First-principles data

compound & case & functional & remark & result \\
\hline
amorphous Ga-Zn oxide (Ga:Zn = 1:2) & Zn atom (neighbours O at 1.92, 1.95, 2.00 and 2.12 Å; nearest metal Zn at 2.77 Å; 5.04 Å from the defect) at an O vacancy (charge +1; the missing O was bonded to 1 Ga and 3 Zn; nearest metals Ga at 2.0 Å, Zn at 2.1 Å, Zn at 2.3 Å, Zn at 2.4 Å and Zn at 3.5 Å) & LAK on r2SCAN geometries & a learned potential made the glass; this form is never the stable one in HSE06 & net s spin on the atom (in its PAW sphere) 0.004 electrons; net p spin on the atom (in its PAW sphere) 0.003 electrons; net d spin on the atom (in its PAW sphere) 0.002 electrons \\
amorphous InGaZnO4 & Zn atom (neighbours O at 1.91, 1.93, 1.96 and 2.00 Å; nearest metal Zn at 2.96 Å; 6.22 Å from the defect) at interstitial H (charge 0; as H on metal; nearest metals Zn at 1.6 Å, In at 2.0 Å, Zn at 2.5 Å, Zn at 2.7 Å and Ga at 3.0 Å) & r2SCAN meta-GGA & a learned potential made the glass; the structure isn't a minimum in HSE06; this form is never the stable one in HSE06 & net s spin on the atom (in its PAW sphere) -0.001 electrons; net p spin on the atom (in its PAW sphere) 0.000 electrons; net d spin on the atom (in its PAW sphere) 0.010 electrons \\
gallium zinc oxide (amorphous, 1 Ga per 1 Zn) & O atom (neighbours Ga at 1.83 Å (which has 3 O), Ga at 1.86 Å (4 O), Zn at 2.18 Å (4 O); 2.8 Å from the defect) at an O vacancy (charge +1; the missing O was bonded to 1 Ga and 2 Zn; nearest metals Zn at 1.7 Å, Ga at 1.9 Å, Zn at 2.1 Å, Ga at 3.1 Å and Ga at 3.4 Å) & LAK on r2SCAN geometries & a learned potential made the glass; this form is never the stable one in HSE06 & net s spin on the atom (in its PAW sphere) 0.005 electrons; net p spin on the atom (in its PAW sphere) 0.080 electrons \\
amorphous In-Ga-Zn oxide (In:Ga:Zn = 2:1:3) & O atom (neighbours Zn at 1.99 Å (which has 4 O), In at 2.18 Å (5 O), In at 2.20 Å (4 O), In at 2.21 Å (6 O); 3.35 Å from the defect) at an O vacancy holding one H (charge 0; as H on metal; the missing O was bonded to 2 In and 2 Zn; nearest metals Zn at 1.9 Å, In at 2.0 Å, Zn at 2.0 Å, In at 2.5 Å and In at 3.5 Å) & LAK on r2SCAN geometries & a learned potential made the glass; it may ionize in a larger cell; this form is never the stable one in HSE06 & net s spin on the atom (in its PAW sphere) 0.014 electrons; net p spin on the atom (in its PAW sphere) 0.066 electrons \\
gallium zinc oxide (amorphous, 1 Ga per 5 Zn) & H atom (neighbours Zn at 1.58 Å (which has 2 O), Ga at 1.85 Å (4 O); nearest O at 2.48 and 2.56 Å) at an O vacancy holding one H (charge 0; as H on metal; the missing O was bonded to 1 Ga and 3 Zn; nearest metals Ga at 1.7 Å, Zn at 2.1 Å, Zn at 2.1 Å, Zn at 2.5 Å and Ga at 3.2 Å) & LAK on r2SCAN geometries & a learned potential made the glass; this form is never the stable one in HSE06 & net s spin on the atom (in its PAW sphere) 0.011 electrons \\
amorphous In-Ga-Zn oxide (In:Ga:Zn = 4:1:1) & In atom (neighbours O at 2.10, 2.16, 2.18, 2.21 and 2.48 Å; nearest metal Zn at 3.11 Å; 5.29 Å from the defect) at an O vacancy holding one H (charge 0; as H on metal; the missing O was bonded to 2 In, 1 Ga and 1 Zn; nearest metals Zn at 2.0 Å, In at 2.3 Å, In at 2.3 Å, Ga at 2.3 Å and Ga at 3.3 Å) & LAK on r2SCAN geometries & a learned potential made the glass; it may ionize in a larger cell; this form is never the stable one in HSE06 & net s spin on the atom (in its PAW sphere) 0.034 electrons; net p spin on the atom (in its PAW sphere) 0.025 electrons; net d spin on the atom (in its PAW sphere) 0.008 electrons \\
Ga$_{2}$O$_{3}$ (amorphous) & O atom (neighbours Ga at 1.82 Å (which has 4 O), Ga at 1.92 Å (5 O), Ga at 1.93 Å (6 O); 2.81 Å from the defect) at an O vacancy (charge +1; the missing O was bonded to 3 Ga; nearest metals Ga at 1.9 Å, Ga at 2.0 Å, Ga at 2.2 Å, Ga at 3.1 Å and Ga at 3.3 Å) & HSE06 on r2SCAN geometries & a learned potential made the glass; this form is never the stable one in HSE06 & net s spin on the atom (in its PAW sphere) 0.005 electrons; net p spin on the atom (in its PAW sphere) 0.039 electrons \\
amorphous multicomponent oxide with In, Ga and Zn cations in a mole ratio of 1:1:2 & Zn atom (neighbours O at 1.86, 1.88 and 2.00 Å; nearest metal Zn at 3.00 Å; 1.99 Å from the defect) at an O vacancy (charge +1; the missing O was bonded to 2 In and 2 Zn; nearest metals Zn at 2.0 Å, In at 2.1 Å, In at 2.3 Å, Zn at 2.5 Å and In at 3.2 Å) & HSE06 on r2SCAN geometries & a learned potential made the glass; this form is never the stable one in HSE06 & net s spin on the atom (in its PAW sphere) 0.010 electrons; net p spin on the atom (in its PAW sphere) 0.017 electrons; net d spin on the atom (in its PAW sphere) 0.011 electrons \\
indium zinc oxide (amorphous, 1 In per 2 Zn) & O atom (neighbours Zn at 2.07 Å (which has 4 O), In at 2.08 Å (5 O), In at 2.11 Å (6 O), Zn at 2.21 Å (5 O); 2.52 Å from the defect) at interstitial H (charge 0; as H on metal; nearest metals Zn at 1.7 Å, Zn at 1.8 Å, Zn at 2.9 Å, In at 3.1 Å and Zn at 3.2 Å) & r2SCAN meta-GGA & a learned potential made the glass; this form is never the stable one in HSE06 & net s spin on the atom (in its PAW sphere) 0.004 electrons; net p spin on the atom (in its PAW sphere) 0.085 electrons \\
amorphous multicomponent oxide with In, Ga and Zn cations in a mole ratio of 5:1:6 & O atom (neighbours Zn at 2.03 Å (which has 4 O), In at 2.14 Å (3 O), In at 2.17 Å (5 O), In at 2.21 Å (6 O); 3.26 Å from the defect) at an O vacancy holding one H (charge 0; as H on metal; the missing O was bonded to 2 In and 2 Zn; nearest metals In at 2.0 Å, Zn at 2.0 Å, In at 2.2 Å, Zn at 2.7 Å and Ga at 3.6 Å) & HSE06 on r2SCAN geometries & a learned potential made the glass; this form is never the stable one in HSE06 & net s spin on the atom (in its PAW sphere) 0.005 electrons; net p spin on the atom (in its PAW sphere) 0.043 electrons \\
gallium zinc oxide (amorphous, 5 Ga per 1 Zn) & O atom (neighbours Ga at 1.84 Å (which has 3 O), Ga at 1.87 Å (4 O), Ga at 1.94 Å (5 O); 2.93 Å from the defect) at an O vacancy holding one H (charge 0; as H on metal; the missing O was bonded to 2 Ga and 1 Zn; nearest metals Ga at 1.7 Å, Ga at 1.8 Å, Zn at 2.4 Å, Ga at 2.9 Å and Ga at 3.1 Å) & LAK on r2SCAN geometries & a learned potential made the glass; this form is never the stable one in HSE06 & net s spin on the atom (in its PAW sphere) 0.005 electrons; net p spin on the atom (in its PAW sphere) 0.058 electrons \\
amorphous multicomponent oxide with In, Ga and Zn cations in a mole ratio of 2:3:1 & H atom (neighbours In at 1.80 Å (which has 4 O), Zn at 1.92 Å (4 O); nearest O at 2.66 and 2.70 Å) at an O vacancy holding one H (charge 0; as H on metal; the missing O was bonded to 1 In, 1 Ga and 1 Zn; nearest metals In at 1.9 Å, Zn at 2.1 Å, Ga at 2.3 Å, In at 3.3 Å and In at 3.4 Å) & LAK on r2SCAN geometries & a learned potential made the glass; it may ionize in a larger cell; this form is never the stable one in HSE06 & net s spin on the atom (in its PAW sphere) 0.050 electrons \\